| compound | space group | system | theory | remark | total spin moment per cell [Bohr magnetons] | largest local magnetic moment (spin contribution) [Bohr magnetons] |
|---|---|---|---|---|---|---|
| Sr8Bi4OF2 | I4/mmm | Ge substituting for Bi (14-fold site), 1 in 8 | r2SCAN+D3(BJ) | doubtful: the moment doesn't fit the electron count, so bands are partly filled on this k-mesh | 0.550 | 0.196 |